According to DFT (PBEsol), ZrV₂N₃(101̄0) in P3̄m1, #164 (10.4 Å film) has a surface energy of 2.14 J/m².
According to PET-OMat-S (machine-learned potential), Hg₂In in I4/mmm, #139 has a formation energy of -0.01 eV per atom.